First-principles data

Task: estimate the HSE06 hybrid DFT result for Cs2K2O4Os (space group C2/m).
Answer: a 9.488 angstrom, b 6.460 angstrom, cell length c 6.798 angstrom, theoretical density 4.920 g/cm^3, mean nearest-neighbour (NN) spacing 2.318 angstrom and β (conventional cell) 104.3 °

Task: estimate the DFT (PBEsol) result for an Er-for-Sr substitution (Er_Sr) (8-fold site) in HfO3Sr (space group Cmcm) (12.5% Er substitution) (remark: doubtful).
Answer: cell spin magnetic moment 2.259 Bohr magnetons and highest spin moment of any atom 2.261 Bohr magnetons

Task: estimate the HSE06 hybrid DFT result for a Pd-for-Pt substitution (Pd_Pt) in Ca2Pt3Sn (space group R-3m) (substitution level 1/12).
Answer: density of states within about 0.4 eV of the Fermi energy 0.333 states/eV per atom

Task: estimate the r2SCAN meta-GGA result for Sb substituting for Se in Ag3TeSe3Br (space group R3m) (1 in 12).
Answer: cell spin magnetic moment 1 Bohr magnetons and highest spin moment of any atom 0.321 Bohr magnetons

Q: What does DFT-LDA give for a (001)-oriented surface of CrRu2 (space group C2/m) (slab thickness = 6.0 Å)?
A: The WF is 4.99 eV.

Task: estimate the HSE06 hybrid DFT result for a (10-10) thin film of Ga2VZr6 (thickness t ≈ 13 Å (ordered-cell indices), Sn substitution at the outermost Ga sites).
Answer: theoretical bandgap energy 0.00 eV

Task: estimate the PET-OMat-S (machine-learned potential) result for a (100)-oriented surface of Cr3Mo4 (space group I4/mmm) (slab thickness = 7.5 Å).
Answer: E_surf 3.02 J/m2

Task: estimate the HSE06+D3(BJ) result for a Bi-for-Te substitution (Bi_Te) (site 4 of 4) in HfSnTe4 (space group Cmc21) (substitution level 1/24).
Answer: ΔE_sub 0.99 eV

Q: What does DFT (PBEsol) give for Cl3H4KMnO2 (space group P-1)?
A: The a is 6.295 angstrom, the b is 6.898 angstrom and the cell length c is 9.159 angstrom.

Q: What does r2SCAN meta-GGA give for a Fe-for-Co substitution (Fe_Co) in CoRhTa4 (space group P4/mcc) (substitution level 1/4)?
A: The ΔE_sub is 0.62 eV.

Task: estimate the DFT (PBEsol) result for a Pb-for-Si substitution (Pb_Si) in alpha-quartz O2Si (substitution level 1/9).
Answer: ΔE_sub 7.50 eV

Task: estimate the r2SCAN meta-GGA result for Ag2Al (space group C2/c).
Answer: smallest interatomic separation 2.793 angstrom

Q: What does SG4 give for a (110)-oriented surface of Mg2NbPd3 (space group P4/mmm) (slab thickness = 6.2 Å)?
A: The density of states within about 0.2 eV of the Fermi energy is 0.574 states/eV per atom.

Task: estimate the HSE06 hybrid DFT result for Cd4S4SeZn (space group P1).
Answer: formation energy from the elements -0.77 eV per atom

Task: estimate the r2SCAN meta-GGA result for Pd2Si (space group Fm-3m).
Answer: density of states within about 0.4 eV of the Fermi energy 0.439 states/eV per atom

Task: estimate the HSE12s result for Ag7AuAl2Sb (space group Cm).
Answer: average volume per atom 18.0 Å3/atom

Q: What does MACE-MPA-0 (machine-learned potential) give for BaS3Si (space group C2/m)?
A: The average volume per atom is 26.8 Å3/atom.

Q: What does TM give for B1 BaO?
A: The average volume per atom is 21.1 Å3/atom.

Task: estimate the DFT (PBEsol) result for a (100)-oriented surface of RhTa (space group Pmma) (slab thickness = 20.4 Å).
Answer: E_surf 2.52 J/m2

Task: estimate the DFT (PBEsol) result for a Sn-for-Ca substitution (Sn_Ca) in CaGe2O5 (space group Pbam) (substitution level 1/4).
Answer: ΔE_sub 5.30 eV

Task: estimate the PBEsol+SOC result for a (100)-oriented surface of IrSi3U (space group I4mm) (slab thickness = 4.1 Å).
Answer: density of states within about 0.2 eV of the Fermi energy 1.388 states/eV per atom, highest spin moment of any atom 1.555 Bohr magnetons and maximum magnitude of the site-projected orbital moment 2.215 Bohr magnetons

Task: estimate the HSE06 hybrid DFT result for LiPSr (space group P63/mmc).
Answer: average volume per atom 22.1 Å3/atom

Task: estimate the r2SCAN meta-GGA result for a Ni-for-Zn substitution (Ni_Zn) in zinc blende SeZn (space group F-43m) (12.5% Ni substitution) (remark: doubtful: the run may have ended in a false, metastable or unconverged electronic or spin state).
Answer: theoretical widest DOS gap near the Fermi level EF 0.831 eV and theoretical energy of the lowest unoccupied state relative to the highest occupied state 0.000 eV
In the lab, undoped SeZn (F-43m) shows a band gap of 2.6 eV (300 K).

Q: What does r²SCAN+SOC give for a Ga-for-In substitution (Ga_In) in HfInRhRu (space group F-43m) (substitution level 1/8) (remark: doubtful: it includes the strain energy of another functional's geometry)?
A: The ΔE_sub is -0.42 eV.

Task: estimate the PBE0 result for a Se-for-I substitution (Se_I) in ClI2Li3 (space group Imm2) (substitution level 1/10).
Answer: theoretical widest DOS gap near the Fermi level EF 3.227 eV, theoretical energy of the lowest unoccupied state relative to the highest occupied state 2.423 eV, cell spin magnetic moment 1 Bohr magnetons and highest spin moment of any atom 0.564 Bohr magnetons

Task: estimate the rev-vdW-DF2 result for B substituting for Pt in 1T-PtSe2 (space group P-3m1) (1 in 9) (remark: doubtful: it includes the strain energy of another functional's geometry).
Answer: ΔE_sub 2.38 eV

Q: What does HISS give for ZnN6 (space group C2)?
A: The theoretical widest DOS gap near the Fermi level EF is 5.884 eV and the theoretical energy of the lowest unoccupied state relative to the highest occupied state is 5.884 eV.

Task: estimate the DFT (PBEsol) result for a neutral vacancy on the P sublattice (V_P) (site 2 of 4) in Al3As2Ga3P4 (space group Cm) (36-site supercell) (remark: doubtful).
Answer: cell spin magnetic moment 0.182 Bohr magnetons and highest spin moment of any atom 0.014 Bohr magnetons

Task: estimate the DFT (PBEsol) result for the (001) surface of YRe4Si2 (space group P42/mnm) (6.2 Å film).
Answer: density of states within about 0.2 eV of the Fermi energy 0.728 states/eV per atom

Task: estimate the HSE06 hybrid DFT result for a Bi-for-Zr substitution (Bi_Zr) (site 1 of 2) in Hf3N8TaZr4 (space group R-3m) (substitution level 1/8).
Answer: density of states within about 0.4 eV of the Fermi energy 0.289 states/eV per atom

Q: What does DFT-LDA give for a sheet of In2S3 (space group Cm) (1 layer)?
A: The theoretical bandgap energy is 1.44 eV.
Experimentally, bulk In2S3 (β, I41/amd) has a band gap of 2.1 eV (indirect).

Task: estimate the MS-B86bl result for AsBeHSr (space group P3m1).
Answer: electron band mass 0.56 mₑ